Computed values

C10H8CaO11Zn (P2/c) by r2SCAN+rVV10 -> volume 10 A^3/atom
KCo2Se3 (P21/m) by r2SCAN meta-GGA -> volume 22 A^3/atom
Rb2KCuO2 (Pnnm) by r2SCAN meta-GGA -> volume 23 A^3/atom
FePd3 (Imm2) by r2SCAN meta-GGA -> volume 14 A^3/atom
WMnIr2 (I4/mmm) by r2SCAN meta-GGA -> volume 14 A^3/atom
MgNi5Al4 (P4/mmm) by r2SCAN meta-GGA -> volume 12 A^3/atom
La4Ni2Zn3 (C2/m) by r2SCAN meta-GGA -> volume 23 A^3/atom
Cs3Tm2BiTe6 (C2/m) by r2SCAN+rVV10 -> volume 39 A^3/atom